DFT results

According to WC, CaZnAl [No. 12] has an enthalpy of formation of -0.3 eV atom⁻¹.